Computed values

Task: estimate the r2SCAN+rVV10 result for the reaction Mo(C6H6)2 → C12H11Mo* + H* (by C-H scission) at a full inhibitor layer of acetic acid (bound by AcOH → C2H3O* + O* + ½ H2; 3.9 per nm²) on pristine Mo(110) (1.54 nm² of surface per supercell).
Answer: Bader atomic charge of the Mo atom taking part in the reaction, at the transition state 0.54 e, Bader atomic charge of the C atom taking part in the reaction, at the transition state -0.38 e and Bader atomic charge of the H atom taking part in the reaction, at the transition state -0.18 e